Simulation summary

EAM (force field) run on L12 Cu3Ag (space group Pm-3m) finished: V/N = 13.5 Å3/atom
PBEsol run on perovskite GdScO3, -1% uniaxial strain along [001] finished: calculated energy gap = 3.30 eV